Si diffusion in the Σ9 symmetric tilt grain boundary of fcc Al with (221) boundary plane and [11̄0] tilt axis by RPBE (remark: the same calculation in r2SCAN missed its lab check) → migration energy of the Si–vacancy pair on Al sites along [11̄0] 0.31 eV, migration energy of the Si–vacancy pair on Al sites along [114̄] 0.56 eV, migration energy of the Si interstitial or interstitialcy along [11̄0] 0.43 eV, migration energy of the Si interstitial or interstitialcy along [114̄] 0.76 eV